compound; space group; system; functional; result; measured
YBrClI; #2; -; DD-PBE0; calculated band gap 4.2 eV; -
indium monoselenide (InSe); #12; -2% [100] uniaxial strain; HISS; calculated band gap 2.0 eV; unstrained InSe (layered): band gap 1.29 eV (indirect)
carbon ditelluride (CTe2); #72; initial symmetry C2/c; r²SCAN0; calculated band gap 1.5 eV; -
Ti2Sn; P63/mmc; -1.5% uniaxial strain along [11-20]; hybrid DFT (HSE06); "total energy per atom referenced to zero strain 2.490 meV atom⁻¹; uniaxial stress (+ tensile, − compressive) -2.919 GPa"; -